First-principles data

a-SiO2 with 4.1 surface OH sites per nm², band of the bend of OH bonded to Si (mixed with the motion of the slab's own bonds; the 3rd highest in wavenumber of 3 such; 2 modes per cell) at the reacting site after the step O-H* + O-MoOCl3* → (O)2MoOCl2* + HCl (earlier: MoOCl4 binds at O-H and loses Cl as HCl), 1.5 nm² cell; PBEsol (remark: not checked against measurements; one small patch, and a learned potential made the glass; another conformer than in r2SCAN+rVV10; the product may have lower forms; rough, from few k-points); sum of the two in-plane components of the infrared intensity per cell 890 km/mol
initially adsorbate-free Si(111)-(2×2) with adatoms and rest atoms, bearing 7.8 adsorbed HBr per nm², 1.53 nm² cell; r²SCAN+rVV10 (remark: a rebuilt layer, which a real surface needn't reach; from a provisional projection); mean ICOHP of the intact back bonds to Si before the modification (lifted surface Si bonded to 2 Br and 1 H of the added atoms) -4.46 eV; mean ICOHP of the intact back bonds to Si after the modification (lifted surface Si bonded to 2 Br and 1 H of the added atoms) -5.29 eV
bare CoSi2(111), ending in a Si-Co-Si trilayer, ordered monolayer of the amine C10H6F17N (R-NH2 → RNH2*, R = 1H,1H,2H,2H-perfluorodecyl), 2.73 molecules per nm², 1 per cell; rev-vdW-DF2 (remark: this kind of calculation missed its lab check; such changes were mostly too negative); change in work function after coating (Δφ) -1.48 eV
amorphous gallium zinc oxide with an atomic Ga:Zn ratio of 5:1, H atom (neighbours Ga at 1.55 Å (which has 3 O), Zn at 2.23 Å (4 O); nearest O at 2.51 and 2.66 Å) at interstitial H (charge -1; as H on metal; nearest metals Ga at 1.6 Å, Zn at 2.2 Å, Zn at 2.8 Å, Ga at 2.9 Å and Ga at 3.0 Å); LAK on r²SCAN geometries (remark: such values missed their lab check, which had only other elements; a learned potential made the glass; usually not the lowest form at this charge); NQCC C_Q for ²H 0.085 MHz; EFG asymmetry parameter η 0.03
P substituting for Si near the interface of SiO2 on Si3N4, 0.9 Å into the amorphous SiO2 from interface 2, at a site bonded to 1 N + 3 O; HSE06 (remark: one site in one model); total spin magnetization in charge state +1 0.00 μB; distance from the P atom to its nearest bonded neighbor, O, in the +1 charge state 1.540 angstrom; IAO charge of the P atom, charge state +1 2.13 e
In-Ga-Zn oxide (amorphous, 1:2:1 metal atomic ratio), O atom (neighbours Ga at 1.85 Å (which has 4 O), Ga at 1.92 Å (5 O), In at 2.06 Å (4 O)), defect-free, quenched sample 6; HSE06 ΔSCF on r²SCAN geometries (remark: not checked against measurements; a learned potential made the glass); ΔBE(O 1s) relative to the O mean in the defect-free film 0.05 eV
near-interface interstitial H atom in the HfO2-on-GaN(0001) stack, 0.1 Å into the GaN from interface 2, the N face, (000-1), of GaN against HfO2, bonded to 1 N at charge +1, bonded to 3 Hf at charge -1; HSE06 (remark: one site in one model; a metastable level; includes a wider rearrangement of the stack; the H stays a proton, with its electrons on the stack's own atoms; not converged with the cell's size; this method missed its lab check); energy of the 0/-1 transition level relative to the valence-band edge of GaN 1.03 eV; conduction band minimum of GaN minus the (0/-1) charge transition level 2.18 eV; 0/-1 CTL referenced to the VBM of amorphous HfO2 1.72 eV; E_CBM(a-HfO2) − ε(0/-1) 3.84 eV
In-Ga-Zn oxide (amorphous, 4:1:1 metal atomic ratio), O atom (neighbours Zn at 2.02 Å (which has 5 O), Zn at 2.03 Å (5 O), In at 2.11 Å (5 O), In at 2.26 Å (6 O)), defect-free, quenched sample 7, 1 eV broadening, energy scale calibrated to ZnO's measured peak; r²SCAN with a full core hole (remark: not checked against measurements; a learned potential made the glass); absolute height of the 1st of 3 peaks in the oxygen K-edge absorption spectrum 1.03 Mb; O K-edge XANES peak height (absolute cross section, 2nd of 3 peaks) 0.79 Mb; peak absorption cross section σ_peak at the oxygen K edge (3rd peak out of 3) 0.75 Mb